Sc4SiPS2 (I-4m2, #119), (100) face, 13.1 Å film
functional: LDA
work function: 4.0 eV

Co5Pd3 (P3m1), (11-20) surface, 6.5 Å film
functional: PBEsol
work function: 4.7 eV

Sn2Pd4MgSr (R-3m, #166), (11-20) face, 9.0 Å film
functional: r²SCAN
work function: 4.0 eV

Ga2AuBa (Cmcm, #63), (001) face, 3.6 Å film
functional: r2SCAN+SOC
work function: 3.6 eV

Nb2Rh (I4/mcm), (101) surface, 4.0 Å film
functional: vdW-DF-C09
work function: 3.9 eV

Ba5Sr4Mg (P4/mmm), (110) surface, 6.1 Å film
functional: PBEsol
work function: 2.4 eV

MoHfO4 (Cmmm, #65), (100) face, 10.0 Å film
functional: r2SCAN+rVV10
work function: 5.0 eV

Ti3CN2 (P4/nmm, #129), (100) face, 6.0 Å film
functional: PBEsol
work function: 3.6 eV